V5Sb4 (space group I4/m, No. 87), W on the vanadium site (12-fold site), site fraction 1/15
functional: LDA
average DOS within approximately ±0.4 eV of the Fermi level: 0.753 states/eV per atom

germanium monotelluride (space group R-3m, No. 166), 2D form, 1-layer
functional: rVV10
electron affinity: 4.19 eV
experiment: GeTe (R3m): electron affinity 4.2 eV (2e+20 carriers per cm³, from Al-Al2O3-GeTe junction, tunnelling)

anatase TiO2 (space group I41/amd), Y substituting for Ti, 1 in 18
functional: r2SCAN
total spin magnetic moment of the cell: 1 μ_B
largest on-site spin moment: 0.192 μ_B

FePb2 (space group I4/mcm)
functional: r2SCAN
average DOS within approximately ±0.4 eV of the Fermi level: 0.576 states/eV per atom
electron spin polarization in an energy window around EF: -34.83 %
largest on-site spin moment: 3.002 μ_B

(001) Sb5Se8 surface (space group F-43m, No. 216), d_slab = 17.5 Å
functional: r2SCAN
remark: doubtful: the cells may differ in a second way, such as a distortion that only some of them made, so their differences needn't come from the stated change
average DOS within approximately ±0.2 eV of the Fermi level: 0.218 states/eV per atom

Pt3B (space group P6_322, No. 182), C on the B site, site fraction 1/6
functional: HSE06
average DOS within approximately ±0.4 eV of the Fermi level: 0.273 states/eV per atom

(311) Ir2Si surface (space group Fm-3m, No. 225), d_slab = 11.8 Å
functional: r2SCAN
average DOS within approximately ±0.2 eV of the Fermi level: 0.801 states/eV per atom

Zr6ZnSb2 (space group P31m), neutral H interstitial, 27-atom cell
functional: HSE06
average DOS within approximately ±0.4 eV of the Fermi level: 0.398 states/eV per atom

ScHfTaO6 (space group P42nm), neutral Ta vacancy, 36-atom cell
functional: DD-RSH-CAM
theoretical E_gap (HOMO-LUMO): 2.934 eV
total spin magnetic moment of the cell: 5 μ_B
largest on-site spin moment: 1.315 μ_B

YScRhPt (space group P4mm), neutral Y-on-Sc antisite, 32-atom cell, from the pure elements
functional: SevenNet-0 (machine-learned potential)
E_f: 0.45 eV

PbCdBr2I2 (space group C2/m, No. 12), 2D form, 3L
functional: rVV10
me*: 0.34 m0

Mg2Zn3S4Te (space group Cm, No. 8), neutral Cu interstitial, 30-atom host supercell
functional: N12
remark: doubtful: the moment doesn't fit the electron count, so bands are partly filled on this k-mesh
total spin magnetic moment of the cell: 0.874 μ_B
largest on-site spin moment: 0.048 μ_B

Ba4Al3InSn4H4 (space group P3m1, No. 156)
functional: r2SCAN
me*: 0.35 m0

kesterite-type Cu2ZnGeTe4, Re on the Cu site (site 2 of 2), site fraction 1/8
functional: r2SCAN
a-axis length: 6.058 Å
unit-cell edge length c: 12.06 Å
average of the 4 shortest interatomic distances from the doping site: 2.541 Å
relative change in volume per atom: 1.729 %

(100) Au3SbBi2 surface (space group Cmcm, No. 63), d_slab = 13.6 Å
functional: HSE06
theoretical electronic band gap: 0.00 eV

BaAu2O2 (space group I41/amd), neutral H interstitial, 30-atom cell
functional: PBEsol
remark: doubtful: the moment doesn't fit the electron count, so bands are partly filled on this k-mesh
total spin magnetic moment of the cell: 0.555 μ_B
largest on-site spin moment: 0.079 μ_B

Fe5Ir7 (space group Cmmm, No. 65)
functional: HSE06
remark: not the ground state; doubtful
enthalpy of formation: -0.11 eV per atom

YGe2NbO6 (space group Amm2, No. 38)
functional: PBEsol
lowest optical-branch frequency at the BZ center (negative for an imaginary mode): 71.53 cm^-1

HfV3Co4Si4 (space group Pm, No. 6)
functional: PBEsol
V/N: 12.3 Å³ per atom

TaNiTe2 (space group Pmna, No. 53), 2D form, 1-layer
functional: HSE06+D3(BJ)
theoretical electronic band gap: 0.00 eV

YPd2Au8, film with its surfaces parallel to the (100) planes, thickness: approx. 7 Å, indexing: ordered cell
functional: PBEsol
theoretical electronic band gap: 0.00 eV

Ti2Pt3S5Se5 (space group P1, No. 1), Ta on the Ti site (next to 3 S and 3 Se), site fraction 1/4
functional: rVV10
average DOS within approximately ±0.4 eV of the Fermi level: 0.361 states/eV per atom

CoSb2-type iridium dinitride, Ru on the Ir site, site fraction 1/12
functional: HSE06
theoretical largest energy gap near the Fermi level: 0.906 eV
theoretical E_gap (HOMO-LUMO): 0.000 eV

Hf3Co4Si4 (space group Immm)
functional: PBEsol
a-axis length: 3.726 Å
b: 6.388 Å
unit-cell edge length c: 12.48 Å

Ba6RhSb2 (space group P31m, No. 157), neutral N interstitial, 27-atom supercell, referenced to the pure elements
functional: HSE06
remark: doubtful: it includes the strain energy of another functional's geometry
E_f: -1.20 eV

Mn5PtNi6 (space group Pmmm, No. 47), neutral O interstitial, 24-atom host supercell
functional: PBEsol
remark: doubtful: the result may have an error that comes from the set-up or the analysis
largest on-site spin moment: 3.289 μ_B

(010) BaSrCrO4 surface (space group P2_1/m, No. 11), d_slab = 11.5 Å
functional: HSE06
VBM depth below vacuum: 4.79 eV

LaCoSb2 (space group P4/nmm), (100) surface, 6.5 Å film
functional: PBEsol
magnetic moment per atom: 0.03 μB per atom

TiRuO3 (space group R-3, No. 148), neutral B interstitial, 40-atom supercell, referenced to the pure elements
functional: PBEsol
E_f: 1.45 eV

Ca2Ru4B2Sn3Si (space group I4mm, No. 107)
functional: HSE06
theoretical electronic band gap: 0.00 eV

TaIr4Al5 (space group P4/mmm), Hf substituting for Ta, 1 in 4
functional: PBEsol
average DOS within approximately ±0.4 eV of the Fermi level: 0.257 states/eV per atom

Ca6Zn5Sn (space group Immm, No. 71)
functional: PBEsol
lowest optical-branch frequency at the BZ center (negative for an imaginary mode): 46.36 cm^-1